DFT results

Q: What does DFT-PBEsol give for MgMn2HgTe4 (Pm) (remark: not the ground state)?
A: The ΔE_f is -0.17 eV atom⁻¹.

Task: estimate the mBEEF result for Ta3Cu (No. 65).
Answer: near-Fermi-level density of states (DOS, window half-width ≈ 0.2 eV) 0.833 states/eV per atom and Fermi-surface average of v_F 4.267 10⁵ m/s